| compound | space group | system | method | remark | result |
|---|---|---|---|---|---|
| Ni4P2Sc | No. 136 | H at an interstitial site | DFT (r2SCAN) | - | binding energy of one added H atom -0.29 eV; volume that one added H atom takes up 4.0 Å³; change of the cell's net moment with one H atom added 0.00 μB |
| Fe3Ga2 | No. 166 | H at an interstitial site | DFT (r2SCAN) | - | binding energy of one added H atom 0.14 eV; volume that one added H atom takes up 2.3 Å³; change of the cell's net moment with one H atom added -0.23 μB; net moment lost on adding one H atom 0.23 μB |
| Bi4Pr2Zn | No. 115 | H at an interstitial site | r2SCAN+rVV10 | 4f moments left out | binding energy of one added H atom -0.53 eV; volume that one added H atom takes up 7.1 Å³; change of the cell's net moment with one H atom added 0.00 μB |
| Y5InTe4 | Immm | interstitial H | r2SCAN+rVV10 | - | binding energy of one added H atom 0.05 eV; volume that one added H atom takes up 1.4 Å³ |
| B6BaNi12 | No. 166 | H at an interstitial site | DFT (r2SCAN) | - | binding energy of one added H atom -0.12 eV; volume that one added H atom takes up 2.5 Å³; change of the cell's net moment with one H atom added 0.00 μB |
| BaFe3As3 | P21/m | interstitial H | DFT (r2SCAN) | - | binding energy of one added H atom -0.37 eV; volume that one added H atom takes up 1.1 Å³; change of the cell's net moment with one H atom added -0.14 μB; net moment lost on adding one H atom 0.14 μB |
| Cd7Te8Zn | No. 216 | H at an interstitial site | r2SCAN+rVV10 | - | binding energy of one added H atom -1.67 eV; volume that one added H atom takes up 17.7 Å³; change of the cell's net moment with one H atom added 1 μB |
| BaPdSi3 | No. 107 | H at an interstitial site | DFT (r2SCAN) | - | binding energy of one added H atom -0.16 eV; volume that one added H atom takes up 8.6 Å³; change of the cell's net moment with one H atom added 0.00 μB |